Computed values

When TaNbSe8 (P422) (-2.25% biaxial strain in the (001) plane) is calculated with PBE, the average volume per atom is 22 A^3/atom. When TiGeSi2O8 (P3m1) is calculated with SCAN (remark: doubtful: it includes the strain energy of another functional's geometry), the enthalpy of formation is -2.7 eV atom⁻¹.